Q: What does transition-state theory on RPBE with PBEsol's prefactor give for a single Ni adatom on two layers of pseudomorphic Ni on Cu(100) (remark: not checked against measurements; the added element's arrangement is assumed)?
A: The k_hop per path along the easiest direction (T = 25 °C) is 3.0 s⁻¹, the k_hop per path along the easiest direction (T = 100 °C) is 810 s⁻¹, the k_hop per path along the easiest direction (T = 250 °C) is 470000 s⁻¹ and the k_hop per path along the easiest direction (T = 400 °C) is 1.6e+07 s⁻¹.